KMgVO4 (space group I-4) by r2SCAN => cell volume per atom 17.3 Å^3/atom
Co2 Cs2 O5 (space group P321) by r²SCAN+U => theoretical density 3.59 g cm⁻³